When CoRh$_{2}$Zn [P4/mmm, #123] is calculated with DFT-LDA (remark: doubtful: it includes the strain energy of another functional's geometry), the enthalpy of formation is -0.06 eV per atom.